AlH(N(CH3)3) adsorbed on W(110) by rev-vdW-DF2 → shortest bond from adsorbate Al to surface W 2.54 Å, shortest bond from adsorbate H to surface W 1.85 Å, Al-N bond length within the adsorbate 2.02 Å, C-N bond length within the adsorbate 1.49 Å, Al-H bond length within the adsorbate 1.79 Å